First-principles data

[r2SCAN+rVV10] Hf0.5Zr0.5O2:(Zn,W) in the polar Pca2₁ phase, on 6.25% and 6.25% of cation sites respectively, stress-free, one quasi-random Hf14Zr14Zn2W2O64 cell: effective coordination number of W = 6.3, mean bond length of W = 1.968 Å, effective coordination number of O = 3.3, mean bond length of O = 2.114 Å